First-principles data

Task: estimate the HSE06 + spin-orbit coupling result for the interface of InxAl1−xN (x = 0.3125) with InxAl1−xN (x = 0.125) (substrate: In0.3125Al0.6875N(0001)) (remark: this method failed a lab check: barrier for holes).
Answer: ΔE_v (In0.3125Al0.6875N relative to In0.125Al0.875N) 0.337 eV